Computed values

r²SCAN+U run on Na2Li2NpO4 (C2/m) finished: unsigned on-site spin magnetic moment (Np, w/ SOC) = 2.41 μB